Computed values

formula & case & theory & d_min(Ru–As), q = +1 [Å] & ruthenium displacement from the lattice site in the +1 charge state [Å] & d_min(Ru–As), q = 0 [Å] & ruthenium displacement from the lattice site in the 0 charge state [Å] & d_min(Ru–As), q = -2 [Å] & ruthenium displacement from the lattice site in the -2 charge state [Å] \\
\hline
luzonite Ga0.75Al0.25As & Ru_Ga, ordered phase of the alloy & r2SCAN & 2.38 & 0.01 & 2.40 & 0.11 & 2.42 & 0.01 \\